Calculated properties

formula, space group, theory, result
AgCaSb2, "P4/nmm, no. 129", r²SCAN+rVV10, mean Ca Bader volume 14.3 Å^3; mean Ag Bader volume 20.9 Å^3; mean Sb Bader volume 32.6 Å^3
AgGaLa3, "Cmcm, no. 63", DFT (r2SCAN), mean La Bader volume 28.8 Å^3; mean Ag Bader volume 30.2 Å^3; mean Ga Bader volume 32.0 Å^3
CoRh3Pt2, C2/m, DFT (r2SCAN), mean Co Bader volume 10.1 Å^3; mean Rh Bader volume 14.0 Å^3; mean Pt Bader volume 16.0 Å^3
C13H11ClN2O2, "P2_1, no. 4", r²SCAN+rVV10, mean C Bader volume 9.5 Å^3; mean H Bader volume 6.6 Å^3; mean O Bader volume 17.4 Å^3; mean N Bader volume 11.0 Å^3; mean Cl Bader volume 30.8 Å^3
In5Pt3Sn, "C2/c, no. 15", DFT (r2SCAN), mean Pt Bader volume 25.6 Å^3; mean In Bader volume 19.8 Å^3; mean Sn Bader volume 21.4 Å^3
Ba5P9, Fdd2, r²SCAN+rVV10, mean Ba Bader volume 27.4 Å^3; mean P Bader volume 27.2 Å^3
FeNi4Pt4, "I4/mmm, no. 139", DFT (r2SCAN), mean Fe Bader volume 9.5 Å^3; mean Ni Bader volume 10.3 Å^3; mean Pt Bader volume 16.5 Å^3
La5Si2Te2, "Cmce, no. 64", r²SCAN+rVV10, mean La Bader volume 25.4 Å^3; mean Si Bader volume 30.1 Å^3; mean Te Bader volume 40.8 Å^3